Simulation summary

Formula  Symmetry  System  Theory  Result  experimental value
CoIr4Zn  P4/mmm  on the lattice of CoPt4Zn  vdW-DF2  theoretical band gap 0.00 eV  -
tetragonal bismuth(III) oxybromide  P4/nmm  -  HSE06+D3  theoretical smallest direct gap 3.513 eV; median energy of the optical transitions 6.787 eV  smallest direct gap 3.0 eV (293 K, optical absorption)